Computed values

ferroelectric Pca2_1 HfO₂(001) film sandwiched between W(110) electrodes under short-circuit conditions, 8 cation planes thick, bcc W strained to fit the film, abrupt single-domain model, polarization counted from cubic fluorite, with 1 O added for each outermost cation at its top interface, polarized away from the top interface by r2SCAN+rVV10 (remark: not checked against measurements) → shift of the top interface's electron barrier from the stoichiometric interface's 0.26 eV
wurtzite Al₀.₆₇Sc₀.₃₃N(0001) film sandwiched between two Pt(111) electrodes under short-circuit boundary conditions, 8 cation planes thick, ordered alloy with zigzag chains of the rarer cation, fcc Pt strained to fit the film, abrupt single-domain model, with 1 N removed and 1 O added for each outermost cation at its top interface, polarized away from the top interface by PBEsol on r2SCAN+rVV10 geometries (remark: not checked against measurements) → shift of the top interface's electron barrier from the stoichiometric interface's -0.03 eV
a shorted capacitor of polar (Pca21) Hf0.5Zr0.5O2 (001) between Ti-ended TiN(111) electrodes, 8 cation planes thick, ordered alloy, rock-salt TiN strained to fit the film, abrupt single-domain model, polarization counted from cubic fluorite, with 1/2 H added for each outermost cation at its top interface, polarized away from the top interface by LDA on r2SCAN+rVV10 geometries (remark: not checked against measurements; the film became distorted at an interface; the reference film became distorted at an interface) → shift of the top interface's electron barrier from the stoichiometric interface's 0.08 eV